First-principles data

Crystal & Space group & Theory & n & Optical anisotropy Δn \\
\hline
Ba$_{2}$OBr$_{2}$ & Ibam & r²SCAN, of the electrons alone, at long wavelengths & 1.804 & 0.026 \\
Tl$_{2}$GeI$_{4}$ & P2$_{1}$2$_{1}$2 & r²SCAN, of the electrons alone, at long wavelengths & 2.466 & 0.052 \\